Computed values

| compound | space group | case | functional | result |
|---|---|---|---|---|
| Sc2MoAl3 | R-3m | Nb-on-Sc substitution, 1-in-16 replacement | GGA-PBEsol | substitution energy E_sub 0.70 eV |
| Ca3Mg2Au3 | P63/mcm | neutral antisite Mg on the Ca sublattice, 32-atom simulation cell | r²SCAN+SOC | electronic DOS in a window of about ±0.4 eV centered on the Fermi energy 0.476 states/eV per atom |
| Hf2ZrNi | P4/mmm | (110) surface, 8.9 Å thick film | r²SCAN | surface energy γ 1.72 J/m^2 |
| Fe4Pt3Pd2 | C2/m | (001) surface, 7.7 Å thick film | r²SCAN | surface energy γ 2.03 J/m^2 |
| pyrite-type PbO2 | - | (110) surface, 3.8 Å thick film | GGA-PBEsol | surface energy γ 0.71 J/m^2 |
| In2GaTe2Se | Imm2 | (100) surface, 8.4 Å thick film | MS-PBEl | calculated E_gap 0.00 eV |
| EuPd3 | Pm-3m | - | HSE | net magnetic moment μ 1.54 μ_B/atom |
| ThSb | - | (110) film, about 11 Å thick, with Ce for the outermost Th | GGA-PBEsol | WF 3.71 eV |